Computed values

When the reaction O-H* + Ru(EtCp)2 → O-Ru(EtCp)* + EtCpH (Ru(EtCp)2 = bis(ethylcyclopentadienyl)ruthenium) at a full inhibitor layer of trimethoxy(phenyl)silane (bound by SiPh(OMe)3 + H* → SiC8H11O2* + CH4O; 2.1 per nm²) on amorphous SiO₂ with 4.1 OH/nm² (A = 1.45 nm², P = 10 Pa) is calculated with transition-state theory on optB88-vdW//r²SCAN+rVV10 (remark: not checked against measurements; one patch of a glass that a learned potential made; the slab has a lower form; with estimated vibrations), the log10 of the net rate per site in s⁻¹, ignoring competing reactions (150 °C) is -25.0, the log10 of the net rate per site in s⁻¹, ignoring competing reactions (250 °C) is -20.9 and the log10 of the net rate per site in s⁻¹, ignoring competing reactions (350 °C) is -18.0.